First-principles data

r2SCAN+U gives Ni2B6O11 (space group #152) (substrate: Ni(111)) a strain ε at the optimal simple lattice match with Ni(111) of 0.0 %, a lattice mismatch strain on Ni(111) (best symmetry-preserving match) of 0.0 %, a misfit strain for the best simple symmetry-preserving match to Ni(111) of 0.0 % and a smallest commensurate supercell area on Ni(111) with at most 2% strain of 16 Å².